At the DFT-r2SCAN level, K2SrMgP2 [P-4m2] (remark: doubtful) shows a hole eff. mass (directional harmonic avg.) of 4.397 m₀.